Na2NiZnO4 (P2/m)
functional: HSE06
E_f: -1.24 eV atom⁻¹

WTa (Fd-3m), on the lattice of WMo
functional: HSE03
density of states within about 0.2 eV of the Fermi energy: 0.616 states/eV per atom